We ran r2SCAN+D3(BJ)-ATM on Zn3Hg3S4Se2 [P1, no. 1] and found that its cell volume per atom is 23.3 Å^3/atom. When a neutral C vacancy in Ti2CN [P4/mmm, no. 123] (32-atom cell, from the pure elements) is calculated with PBE, the defect formation enthalpy ΔHf is 0.72 eV.